Calculated properties

With a mean-field microkinetic model on RPBE//rev-vdW-DF2 (worse than guessing on published processes), we obtain for thermal ALD of NiSi on Ni/Si-terminated NiSi(010) (axes b < a < c) from NiCp2, then Si2H6 (doses: 10 Pa for 2 s then 100 Pa for 10 s, with 5 s purges) (remark: this model missed its lab check; may include a sideways shift of the top layer, which this method favours; growth from the precursor alone may be false; the model has no sink for the precursor's carbon, so any that stays limits growth; no growth of NiSi, with solid C favoured; that may be false, as this functional puts deposition too far uphill) a net Ni growth per cycle at 300 °C of 0.0088 atoms/nm² and a net Si growth per cycle at 300 °C of 0.018 atoms/nm².

Calculations on thermal ALD Ni on Ni(111), pulse sequence Ni(CH2CHCH2)2 → O2 → CH3OH (doses: 10 Pa for 2 s then 100 Pa for 10 s then 100 Pa for 10 s, with 5 s purges) with a mean-field microkinetic model on optB88-vdW//rev-vdW-DF2 (worse than guessing on published processes) (remark: this model missed its lab check; the model has no sink for the precursor's carbon, so any that stays limits growth; saturation is unsure, as dense layers rebuild the surface; self-limited growth) yield a net Ni growth per cycle at 200 °C of 2.1 atoms/nm².

Calculations on thermal ALD of Ni2Si on Ni-terminated δ-Ni2Si(100) (axes b < a < c) from Ni(EtCp)2, then SiH2I2 (doses: 10 Pa for 2 s then 100 Pa for 10 s, with 5 s purges) with a mean-field microkinetic model on optB88-vdW//rev-vdW-DF2 (worse than guessing on published processes) (remark: this model missed its lab check; growth from the precursor alone may be false; the model has no sink for the precursor's carbon, so any that stays limits growth; some by-products' volatility is assumed; saturation is unsure, as dense layers rebuild the surface; unlimited, CVD-like growth from an endless supply of gas, off the film's composition, with solid C favoured) yield a net Ni growth per cycle at 200 °C of 0.20 atoms/nm² and a net Si growth per cycle at 200 °C of 0.40 atoms/nm².